In the lab, unstrained AgO4I (I41/a) shows a density of 5.57 g/cm³. With PBE+D3(BJ), we obtain for AgO<sub>4</sub>I (I-42m) (+1% biaxial strain in the (001) plane) a lattice constant a of 5.262 Å, a lattice constant c of 7.027 Å, a density of 5.100 g/cm³, a mean distance to the nearest neighbour of 1.917 Å, a shortest distance from I to its first shell of neighbours of 1.808 Å and a longest distance from I to its first shell of neighbours of 1.808 Å.
Calculations on Cd<sub>5</sub>Se<sub>2</sub>Te<sub>3</sub> (I-4m2) (at 1 GPa) with GGA-PBE yield a lattice constant a of 4.539 Å, a lattice constant c of 31.80 Å, a density of 5.591 g/cm³, a mean distance to the nearest neighbour of 2.759 Å, a shortest distance from Cd to its first shell of neighbours of 2.690 Å and a longest distance from Cd to its first shell of neighbours of 2.828 Å.